Computed values

At the PET-OMat-S (machine-learned potential) level, tetragonal Hf$_2$MoSb (hafnium molybdenum antimonide) in P4/mmm shows a lowest zone-center optical phonon frequency (negative if imaginary) of 87.39 cm⁻¹.
At the DFT (LDA) level, In2BAlSb4 in Pm (remark: without LO-TO splitting) shows a highest phonon wavenumber at q = 0 (without LO–TO splitting) of 481 cm⁻¹.
According to AM05, SrLa2S2F4 in I4/mmm (+1% biaxial strain in the (001) plane, other dimensions held) has a strain energy E$_s$ of 1.758 meV atom⁻¹ and a direction-averaged in-plane stress σ$_{ip}$ (positive for tension) of 1.950 GPa.
At the PET-OMat-S (machine-learned potential) level, tetragonal Mg$_2$Rh$_2$P (magnesium rhodium phosphide) in P4/mbm (remark: without LO-TO splitting) shows a highest phonon wavenumber at q = 0 (without LO–TO splitting) of 378 cm⁻¹.
According to PET-OMAD-S (machine-learned potential), hexagonal CsCdP (cesium cadmium phosphide) in P$\bar{6}$m2 has an atomic volume of 31.7 Å³/atom.
According to DFT-PBEsol, K3Ag3Sb2 in R-3m has a lowest zone-center optical phonon frequency (negative if imaginary) of 53.82 cm⁻¹.
At the PBEsol+DMFT level, tetragonal SrCr$_2$C$_2$ (strontium chromium carbide) in I4/mmm (+1% biaxial strain in (001), no Poisson relaxation) shows a long-time d-shell moment in the paramagnet (maximum over sites) of 0.568 μ_B, a largest instantaneous d-shell moment m$_{inst}$ of 1.965 μ_B and a m*/m$_{band}$ of 1.498.
According to AM05, tetragonal Mg-Sc-Ru compound Mg$_3$Sc$_2$Ru in P4/mmm has a DOS near E$_F$ (about ±0.2 eV) of 0.453 states/eV per atom.
At the HISS level, antiperovskite Er3InC in Pm-3m (remark: not the ground state) shows a magnetic moment per atom of 1.81 μ_B/atom.
At the DFT-PBEsol level, hexagonal ScCuSi (scandium copper silicide) in P6$_3$/mmc (biaxial ε$_∥$ = -1.6%, (0001) plane) shows a DOS near E$_F$ (about ±0.2 eV) of 0.471 states/eV per atom, a strain energy E$_s$ of 6.785 meV atom⁻¹ and a direction-averaged in-plane stress σ$_{ip}$ (positive for tension) of -4.303 GPa.
According to DFT (r2SCAN), tetragonal Cs$_2$TaOBrCl$_4$ in I4mm has an atomic volume of 31.7 Å³/atom.
According to SevenNet-l3i5 (machine-learned potential), tetragonal Hf-Cu-Al compound HfCuAl in P4/nmm has a Hill-averaged shear modulus G$_H$ of 33.41 GPa, a Hill-averaged Young's modulus of 92.19 GPa, a c$_{11}$ of 144.7 GPa, a c$_{12}$ of 103.2 GPa, a c$_{13}$ of 117.0 GPa and a c$_{33}$ of 222.9 GPa.
At the evGW@r2SCAN level, tetragonal Tl$_2$SCl$_4$IBr in I4mm shows a calculated band gap E$_g$ of 3.11 eV.
At the DFT-PBEsol level, rhombohedral Ca$_2$NBr in R3m shows a calculated minimum direct energy gap of 2.433 eV.
According to DFT-PBEsol, tetragonal Y-Ir-Sn compound YIr$_2$Sn in I4/mmm has a θ$_D$ from the mean sound velocity of 300.2 K.
According to rVV10, Rb2Ca2H4ClF in I4/mmm has a θ$_D$ from the mean sound velocity of 343.5 K.
At the hybrid DFT (HSE06) level, orthorhombic La$_4$O$_4$TeS in Cmmm shows a calculated band gap E$_g$ of 3.29 eV.
At the DFT-PBEsol level, rhombohedral CsClF$_6$ in R$\bar{3}$ shows an atomic volume of 17.7 Å³/atom.
At the DFT-PBEsol level, orthorhombic Ta$_2$NbN$_3$ (tantalum niobium nitride) in Amm2 shows an atomic volume of 10.6 Å³/atom.
According to PBEsol+DMFT, orthorhombic ordered LaNiAs$_{0.5}$Sb$_{0.5}$ in Amm2 has a long-time d-shell moment in the paramagnet (maximum over sites) of 0.050 μ_B, a largest instantaneous d-shell moment m$_{inst}$ of 0.991 μ_B and a m*/m$_{band}$ of 1.126.
At the MACE-MPA-0 (machine-learned potential) level, cubic Ba$_2$TiNbO$_6$ (barium titanium niobium oxide) in Fm$\bar{3}$m (under an applied pressure of 6 GPa) shows an atomic volume of 13.3 Å³/atom.
According to BEEF-vdW, orthorhombic Nb-Ag-Co-Ni compound NbAgCo$_2$Ni$_2$ in Imm2 has a DOS near E$_F$ (about ±0.4 eV) of 1.052 states/eV per atom, a spin polarization near the Fermi level of -36.90 %, a maximum spin magnetic moment on a single atom of 0.995 μ_B and an excess enthalpy over a mechanical mixture of F$\bar{4}$3m NbAgCo$_4$ and F$\bar{4}$3m NbAgNi$_4$ of 15.58 meV atom⁻¹.
According to r2SCAN-L, tetragonal TaTiC$_2$ (tantalum titanium carbide) in P4/mmm has an atomic volume of 10.7 Å³/atom.
At the DFT-PBEsol level, orthorhombic ordered Ta$_{0.5}$Nb$_{0.5}$N in Pmc2$_1$ shows a DOS near E$_F$ (about ±0.2 eV) of 0.289 states/eV per atom, a Hill-averaged shear modulus G$_H$ of 67.07 GPa, a Hill-averaged Young's modulus of 182.8 GPa, a VRH Poisson's ratio of 0.362, a longitudinal sound speed in the polycrystalline material of 5.599 km s⁻¹ and a shear sound speed (polycrystalline) of 2.601 km s⁻¹.